Computed values

Compound; System; Functional; Remark; Gas-phase electronic part of the Gibbs energy barrier at 25 °C [kJ/mol]; Continuum solvation part of the Gibbs energy barrier at 25 °C [kJ/mol]; Zero-point part of the Gibbs energy barrier at 25 °C [kJ/mol]; Thermal enthalpy part of the Gibbs energy barrier at 25 °C [kJ/mol]; Entropic (-TΔS) part of the Gibbs energy barrier at 25 °C [kJ/mol]
aqueous cleavage of the Si-O bond of Si(CH=CH2)(OH)2-OSiH3 (a cluster model of a low-k film or a silane's monolayer) by H3PO4; 3 further explicit waters, etchant at 1 mol/L, associative path; ωB97M-V/SMD//B3LYP-D4; this method missed its lab check; -67.2; 79.6; 7.6; -7.4; 72.4